According to DFT (PBEsol), VZnGa in P6₃/mmc, No. 194 (at a pressure of 6 GPa) has a magnetic moment of 0.33 μB per atom. At the EAM (force field) level, AlMo₃ in Fm3̄m, No. 225 shows a lowest optical phonon at the zone centre (negative if imaginary) of 182.0 cm⁻¹. According to rev-vdW-DF2, SnGe3Se3Te in Pm (+3.38% shear strain between [010] and [100]) has an electron effective mass of 0.19 electron masses. According to WC, Ta₂CoIrGe₂ in Pmc2₁, No. 26 (under biaxial strain of -1.2% in the (100) plane) has a calculated band gap of 0.00 eV. According to HSE06 hybrid DFT, ordered Ga₀.₆Al₀.₄P₀.₈Sb₀.₂ in Cm, No. 8 has a calculated smallest direct gap of 1.615 eV. At the PBEsol+SOC level, CsCuF₃ in P4/mbm, No. 127 shows a largest spin moment on one atom of 0.145 μB and a largest orbital moment on one atom, in size of 0.014 μB. As measured, unstrained Nb2O5 (phase not stated) has a band gap of 3.49 eV. According to HSE06 hybrid DFT, Nb₂O₅ in Pmma, No. 51 (under biaxial strain of -1% in the (001) plane) has a calculated band gap of 2.76 eV. According to DFT (PBEsol), Sc₃NiZn₂ in P4/mmm, No. 123 has a volume of 17.0 Å³ per atom. At the HSE06 hybrid DFT level, Mg2BeCd3Te6 in P3m1 (-1.5% biaxial strain in the (0001) plane) shows a volume of 32.0 Å³ per atom. According to HSE06 hybrid DFT, InGa5Al2P2As6 in Fmm2 (-3% biaxial strain in the (001) plane) has a calculated smallest direct gap of 1.763 eV. According to PET-MAD-S 1.6 (machine-learned potential), Sc₆AsN₅ in P31m, No. 157 (under biaxial strain of -0.5% in the (0001) plane) has a volume of 15.8 Å³ per atom. According to r2SCAN meta-GGA, TiMnAg₆ in P4/mmm, No. 123 (with the lattice vectors of TiMnPd₆) has a density of states within about 0.2 eV of the Fermi level of 0.597 states/eV per atom, a spin polarisation near the Fermi level of 4.12 % and a largest spin moment on one atom of 4.222 μB.